Simulation summary

Crystal & Symmetry & Theory & Remark & E$_{form}$ [eV per atom] & lab value \\
\hline
TaMoB2 & Amm2 & RPA@r²SCAN & - & -0.7 & - \\
In4SbP3 & P-43m & DFT-PBEsol & - & -0.1 & - \\
tetragonal Al$_{2}$Pd$_{3}$Zn & P4/mmm, no. 123 & r²SCAN+SOC & - & -0.8 & - \\
trigonal Mg$_{5}$ZnSe$_{2}$Te$_{4}$ & P3m1, no. 156 & DFT-HSE06 & - & -1.1 & - \\
rhombohedral SnGeSb$_{2}$S$_{5}$ & R3m, no. 160 & DFT (LDA) & - & -0.5 & - \\
trigonal TaTi$_{2}$Si$_{3}$C$_{6}$ & P3m1, no. 156 & DFT-HSE06 & doubtful: it includes the strain energy of another functional's geometry & -0.1 & - \\
Ga2SSeTe & Cm & DFT (LDA) & doubtful: it includes the strain energy of another functional's geometry & -0.5 & - \\
rhombohedral Zr$_{2}$CrZn$_{3}$ & R$\bar{3}$m, no. 166 & OFR2 & doubtful: it includes the strain energy of another functional's geometry & -0.2 & - \\
CoPtB2 & Amm2 & WC & doubtful: it includes the strain energy of another functional's geometry & -0.1 & - \\
beta-SbO$_{2}$ & C2/c, no. 15 & MACE-MPA-0 (machine-learned potential) & - & -1.6 & Sb2O4 (phase not stated): formation enthalpy = -209.8 kcal/mol (calorimetry) \\
monoclinic NaS$_{2}$F$_{2}$ & C2/m, no. 12 & r²SCAN+rVV10 & - & -1.4 & - \\
tetragonal CaScPt$_{2}$Zn & I$\bar{4}$m2, no. 119 & BEEF-vdW & - & -0.9 & - \\
rhombohedral In$_{2}$Al$_{5}$P$_{3}$Bi$_{4}$ & R3m, no. 160 & DFT-r2SCAN & - & -0.1 & - \\
monoclinic InGa$_{2}$AlN$_{2}$As$_{2}$ & Pm, no. 6 & DFT-r2SCAN & - & -0.3 & - \\
monoclinic HgSb$_{2}$S$_{2}$Cl$_{2}$ & C2/m, no. 12 & DFT-PBEsol & - & -0.5 & - \\
SrLa2HfO6 & R3 & DFT-PBEsol & - & -3.4 & - \\
ZrAuIn & F-43m & DFT-HSE06 & doubtful: it includes the strain energy of another functional's geometry & -0.6 & - \\
tetragonal ScPt$_{2}$Sn & I4/mmm, no. 139 & TM & doubtful: it includes the strain energy of another functional's geometry & -0.9 & - \\
hexagonal BaSbSi & P$\bar{6}$m2, no. 187 & vdW-DF3-opt2 & - & -0.5 & - \\
trigonal HgZnSe$_{2}$ & P3m1, no. 156 & DFT-HSE06 & - & -0.6 & - \\
cubic Ti$_{4}$N & Pm$\bar{3}$m, no. 221 & DFT-HSE06 & doubtful: it includes the strain energy of another functional's geometry & -0.8 & - \\
orthorhombic Ti$_{2}$Nb$_{2}$SeS & Imma, no. 74 & rev-vdW-DF2 & doubtful: it includes the strain energy of another functional's geometry & -0.9 & - \\
ZrTa2Mo & P4/mmm & PET-OMat-S (machine-learned potential) & - & 0.0 & - \\
tetragonal Mg$_{4}$AuGa & I422, no. 97 & PET-OMat-S (machine-learned potential) & - & -0.3 & - \\
Cd4STe3 & I-42m & PET-MAD-S 1.6 (machine-learned potential) & - & -0.6 & - \\
Sr4Ir4AlGaSi2 & I4mm & r²SCAN-L & - & -0.7 & - \\
monoclinic Al$_{2}$SSe$_{2}$ & C2/m, no. 12 & vdW-DF-cx & doubtful: it includes the strain energy of another functional's geometry & -1.0 & - \\
orthorhombic Ta$_{2}$CN & Amm2, no. 38 & vdW-DF-cx & - & -0.8 & - \\
hexagonal MgWN$_{2}$ & P6$_{3}$mc, no. 186 & DFT-HSE06 & - & -0.6 & - \\
tetragonal Sr$_{2}$Cu$_{2}$MgO$_{2}$S$_{2}$ & I4/mmm, no. 139 & DFT-PBEsol & - & -1.8 & - \\
rhombohedral In$_{3}$BP$_{3}$As & R3m, no. 160 & DFT-r2SCAN & - & 0.0 & - \\
tetragonal ZnTl$_{2}$ & I4/mcm, no. 140 & DFT-HSE06 & - & 0.1 & - \\